First-principles data

r2SCAN gives Hf$_{3}$NbC$_{4}$ in Cmmm, No. 65 a computed energy band gap of 0.00 eV.

HSE06 gives VSe$_{2}$ in Fmm2, No. 42 a computed energy band gap of 0.70 eV.

HSE06 gives CrRuF$_{6}$ in R$\bar{3}$, No. 148 a computed energy band gap of 2.71 eV.

HSE06 predicts that PbHgBr4 in C2/m has a computed energy band gap of 2.52 eV.

HSE06 gives Cs2AgPuI6 in C2/m a computed energy band gap of 2.64 eV.

HSE06 gives AgHg$_{2}$TcF$_{6}$ in P2/m, No. 10 a computed energy band gap of 0.00 eV.

HSE06 gives AcNiPuO$_{6}$ in P312, No. 149 a computed energy band gap of 2.69 eV.

HSE06 gives C$_{6}$H$_{16}$N$_{2}$O$_{6}$P$_{2}$Pb in C2/c, No. 15 a computed energy band gap of 5.12 eV.